{"formula": "NH2/NH-terminated amorphous Si3N4 (4.3 NH2/nm², 4.3 NH/nm²)", "case": "full inhibitor layer of pyrrole (bound by pyrrole → C4H4N* + H*, opening a bond of the surface), inhibitor coverage 1.7 nm⁻² (molecules), 1.16 nm² cell", "xc": "optB88-vdW//r²SCAN+rVV10", "remark": "r2SCAN+rVV10 missed its lab check on layers' densities and losses; one more molecule would fit; one patch of a glass that a learned potential made; sensitive to the site; the slab has a lower form; this layer may not form", "average reaction energy per molecule [eV]": -1.60, "reaction energy for returning the most weakly bound molecule to the layer [eV]": -1.15}